the aqueous cleavage of the Si-O bond of Si(OH)2F-OSi(OH)3 (a cluster model of SiO2) by HF2⁻, 4 further explicit waters, etchant at 1 mol/L, associative path by ωB97M-V/SMD//B3LYP-D4 (remark: this method missed its lab check; the vibrations don't confirm a saddle) => gas-phase electronic contribution to the activation free energy at 25 °C 25.4 kJ mol⁻¹, implicit solvation contribution to the free energy barrier at 25 °C 8.6 kJ mol⁻¹, zero-point vibrational energy (ZPVE) contribution to the Gibbs energy of activation at 25 °C -1.2 kJ mol⁻¹, ΔH_therm contribution to ΔG‡(25 °C) 1.3 kJ mol⁻¹, −TΔS contribution to ΔG‡ at 25 °C -1.7 kJ mol⁻¹
CSi (P6_3mc), N_i at the C-terminated core of the 90° Shockley partial of a basal-plane dislocation, 4H polytype, Burgers vector 1/3⟨1-100⟩, line along ⟨11-20⟩, glide plane (0001), core structure: glide set, with the double-period reconstruction, one defect per 12.3 Å of line by dielectric-dependent r²SCAN hybrid on r²SCAN geometries (remark: the same calculation in r2SCAN missed its lab check in Si) => binding energy to the dislocation in charge state 0 (positive = attractive) 4.26 eV
heterostructure of SiO2 on 4H-SiC with (1-100) substrate orientation, interstitial H (charge -1; 1.2 Å into the amorphous SiO2 from the interface; nearest its centre are H at 0.0 Å, O at 1.0 Å and O at 1.5 Å) in a stack by PBEsol on HSE06 geometries (remark: atoms' shifts narrowly missed their lab check; one small model of the interface; its carriers may lie in a trap of the stack's own; atoms move off their sites; the H stays a proton, with its electrons on the stack's own atoms) => defect-induced initial-state O 1s CLS of a single atom at 1.0 Å from the centre of the defect -0.56 eV, defect-induced initial-state O 1s CLS of a single atom at 1.5 Å from the centre of the defect -0.09 eV, defect-induced chemical shift of the silicon 2p binding energy (initial state, one atom, lower-valued of 2 environments at 2.4 Å from the defect centre) -0.53 eV, defect-induced Si 2p XPS binding energy shift in the initial-state approximation for the one atom of the higher-valued of 2 types located 2.4 Å from the center of the defect -0.38 eV, defect-induced initial-state O 1s CLS of a single atom at 2.5 Å from the centre of the defect -1.24 eV, defect-induced initial-state Si 2p CLS of a single atom at 2.5 Å from the centre of the defect -0.62 eV
Ni(111) with 1.2×10¹⁴ Cl/cm² on its terrace, etch step *Ni + *Cl → NiCl(g) (the Ni is an adatom, and takes Cl from the terrace), 0.83 nm² cell by r²SCAN+rVV10 (remark: the open-shell product is less sure) => ZPE correction to the reaction energy with products fully separated -0.04 eV
Sr/Ge co-substituted GaN in the layered hexagonal phase, kept flat, with cation-site fractions of 16.7% and 16.7%, respectively, stress-free, one quasi-random Ga32Sr8Ge8N48 cell by r²SCAN (remark: not checked against measurements) => a lattice parameter 3.457 Å, unit-cell dimension along the c axis 4.977 Å
unfunctionalized GaN(10-10), ordered monolayer of the carboxylic acid C5H10O2 (R-COOH → RCOO* + H*, R = butyl, H* on a surface anion), 3.04 molecules per nm², 1 per cell by r²SCAN+rVV10 on rev-vdW-DF2 geometries (remark: this kind of calculation missed its lab check; such changes were mostly too negative) => coating-induced vacuum level shift without band bending -1.34 eV
reactant complex of the gas-phase reaction MoH2Cp2 + Si(NH2)(OSiH3)3 → MoH(NHSi(OSiH3)3)Cp2 + H2, singlet; second reactant: a molecular model of an amino group on oxide; surface modeled: silicon oxynitride by ωB97X-D3(BJ) => internuclear distance R(H–H) of the bond created by the reaction 2.09 Å, H–H Mayer bond order (bond formed in the reaction) 0.03
bixbyite In2O3, Se-for-O substitution (Se_{O}), net spin 0 μB at charge +4 and 1 μB at charge +3 by HSE06 + one-dimensional multiphonon theory (remark: it has rearranged away from the named sites; one charge is never the lowest (negative U); from an extrapolated curve; other routes probably dominate; such values missed their lab check badly, and real capture can be far faster) => σ_n (direct multiphonon, 300 K, q = +4) 3.8e-19 cm², σ_n (direct multiphonon, 150 K, q = +4) 1.5e-21 cm², σ_n (direct multiphonon, 450 K, q = +4) 3.3e-18 cm², electron capture coefficient C_n at 300 K by direct multiphonon capture, initial charge state +4 9.5e-12 cm³/s, activation energy of the electron capture cross-section near 300 K, charge state +4 0.17 eV
gaseous VCl3(OSiMe3), name: trichloro(trimethylsiloxo)vanadium by ωB97M-V//ωB97X-D3(BJ) => weight of V-centered 3d orbitals in the relaxed anion's excess-electron orbital 72 %, weight of Cl-centered 3p orbitals in the relaxed anion's excess-electron orbital 17 %, weight of O-centered 2p orbitals in the relaxed anion's excess-electron orbital 6 %, excess-electron orbital weight outside the occupied free-atom shells (relaxed anion) 4 %, RMS radius of the excess-electron orbital in the relaxed anion 1.4 Å
amorphous Ga-Zn oxide (Ga:Zn = 2:1), O atom (neighbours Ga at 1.81 Å (which has 4 O), Ga at 1.83 Å (4 O), Zn at 2.05 Å (5 O)), defect-free, quenched sample 2, 1 eV broadening, energy scale calibrated to ZnO's measured peak by r²SCAN with half a core hole (remark: such values missed their lab check; a learned potential made the glass) => X-ray absorption onset E_onset at the O K edge (0.25 Mb criterion) 532.68 eV, normalized first moment of the O K-edge XAS spectrum over 528–548 eV 539.19 eV, O K-edge XANES peak energy (peak 1 of 2) 536.9 eV, photon energy of O K-edge absorption peak 2 of 2 540.3 eV
gaseous SiF3(iPr-amd), name: (N,N'-diisopropylacetamidinato)trifluorosilane by ωB97M-V//ωB97X-D3(BJ) (remark: not checked against measurements) => vertical IP 8.57 eV, adiabatic ionization energy (AIE) 8.23 eV
anatase TiO2(001) hydroxylated to 4.7 terminal OH groups/nm², surface O atom (bonded to H and 2 Ti; 1.2 Å below the adsorbate-free surface's top heavy atom) beside reacted NF3 (split into NO (with O from the slab, with no bond to the surface) and 3 × F (on Ti)), coverage 0.78 per nm² by r²SCAN ΔSCF on r²SCAN+rVV10 geometries (remark: its lab check passed, but had no case like this; the real surface's full reconstruction is left out; other products may be lower) => O 1s BE (vs. E_vac of the adsorbate-free surface, one-point calibration to experiment) 537.17 eV, E_B(O 1s) − E_B(substrate O 1s) 1.52 eV, initial-state term of ΔE_B(O 1s) relative to the substrate line 0.35 eV, final-state term of ΔE_B(O 1s) relative to the substrate peak 1.17 eV
reaction Ir(hfac)(CO)2* → Ir(hfac)(CO)* + CO* on Ir(111) precovered with 4.3 C2H5 per nm², 1.61 nm² cell, hfac: hexafluoroacetylacetonate by harmonic transition-state theory on optB88-vdW//rev-vdW-DF2 (remark: the same calculation in rev-vdW-DF2 missed its lab check on clean surfaces' barriers; any barrier to entering the layer is left out; may be too fast, as any rise to the separated fragments isn't counted) => log10 of the reactive sticking coefficient at 300 °C, neglecting site blocking by the layer 0.0
Mg/Pd(111) (single adatom) by RPBE (remark: the same calculation in r2SCAN+rVV10 missed its lab check on metal adatoms; the slab's magnetism may be an artefact) => E_b of the adatom relative to the free atom (negative = bound) -2.303 eV
sinoite (N2OSi2), Al-for-Si substitution complexed with O on the N site (Al_{Si}–O_{N}), charge -1, spin 1/2, about C1 symmetry, nucleus: O with 1 Si at 1.59 Å and 1 Al at 1.74 Å, part of the defect, 2.73 Å from the atom with the most spin by r²SCAN on HSE06 geometries (remark: this charge is never the stable one; in a test radical the isotropic part was over 25% off the all-electron value) => a_iso(¹⁷O) 0.22 MHz, A_dip(¹⁷O) (A∥ = A_iso + 2A_dip) -0.16 MHz
otherwise H-covered Ge(001)-2×1, reaction AsCl3(g) → AsCl2* + Cl* (dissociative adsorption) at the two atoms of one dimer (bare Ge and bare Ge), 2.56 nm² cell by transition-state theory on RPBE//r²SCAN+rVV10 (remark: r2SCAN+rVV10 missed its lab check on barriers; a barrierless path may exist) => lg(r/s⁻¹) per free surface site, gas → TS, 1 Torr, 300 °C -0.3, lg(r/s⁻¹) per free surface site, gas → TS, 1 Torr, 400 °C -0.1, lg(r/s⁻¹) per free surface site, gas → TS, 1 Torr, 500 °C 0.1
AlAs (F-43m), Cu_i at the Al core of the perfect 60° dislocation, Burgers vector 1/2⟨110⟩, line along ⟨110⟩, glide plane (111), core structure: glide set, with a 5/7 ring and a single period, one defect per 16.1 Å of line by dielectric-dependent r²SCAN hybrid on r²SCAN geometries (remark: the same calculation in r2SCAN missed its lab check in Si; includes the potential of a charged line, which depends on the cell) => defect–dislocation interaction energy at E_F = E_g/2 above the VBM, attraction counted as positive, charge -1 at the core and +1 in bulk 0.55 eV
IrSi (Pnma), interstitial Ru by PBEsol on r²SCAN geometries (remark: not checked against measurements) => dissolution energy of Ru, referenced to bulk Ru 2.34 eV
reactant complex of the gas-phase abstraction W((CH3)3CN)2(N(CH3)2)2 + OH → W((CH3)3CN)2(CH3NCH2)(N(CH3)2) + H2O, doublet by r²SCAN-D4//ωB97X-D3(BJ) (remark: not checked against measurements) => H − H(separated reactants) at 298 K -181.1 kJ mol⁻¹
amorphous InGaZnO4 of low density (4.75 g/cm³), In atom (neighbours O at 2.14, 2.14, 2.17, 2.22, 2.24 and 2.32 Å; nearest metal Zn at 3.09 Å; 4.32 Å from the defect) at an O vacancy holding one H (charge 0; as H on metal; the missing O was bonded to 3 In; nearest metals In at 2.3 Å, In at 2.3 Å, In at 3.0 Å, Zn at 3.2 Å and Ga at 3.2 Å) by HSE06 on r²SCAN geometries (remark: a learned potential made the glass; this form is never the stable one in HSE06) => spin-up minus spin-down s-electron count in the atomic PAW sphere 0.001 electrons, α minus β p-electron population in the atom's PAW sphere 0.000 electrons, d-orbital spin population in the atom's PAW sphere 0.000 electrons
amorphous indium gallium zinc oxide with an atomic ratio of In:Ga:Zn = 4:1:1, O atom (bonded to 3 In and 1 Zn; 2.79 Å from the defect) at interstitial H (charge -1; as a hydroxyl; nearest metals In at 2.6 Å, In at 2.7 Å, In at 2.7 Å, In at 2.7 Å and In at 2.7 Å) by r²SCAN (remark: such values missed their lab check; a learned potential made the glass; the structure isn't a minimum in HSE06; it may ionize in a larger cell; metals trap two of the electrons, and in HSE06 such forms are almost never as stable as charge +1) => ¹⁷O C_Q 1.74 MHz, EFG asymmetry parameter η 0.87
orthorhombic Bi2O9SrTa2 (Cmc2_1), B interstitial defect (B_{i}) by HSE06 => d_min(B–O), q = +3 1.37 Å, d_min(B–O), q = +1 1.47 Å
zinc-blende Si0.5Ge0.5 (F-43m), Mn-for-Si substitution (Mn_{Si}), an ordered alloy, charge -1, spin 2, about Cs symmetry, nucleus: Si with 4 Ge at 2.36 to 2.41 Å, 3.99 Å from the atom with the most spin, mean of 2 alike by r²SCAN on HSE06 geometries (remark: may be spin-contaminated) => ∫(ρ↑ − ρ↓) dV over the atom's Voronoi cell 0.018 electrons
OsSi (Pm-3m), free-standing 0.62 nm thick (110) film, 3 atomic layers by PBEsol + non-self-consistent spin-orbit coupling on rescaled r²SCAN geometries => Fermi-level DOS per atom 0.732 states/(eV atom)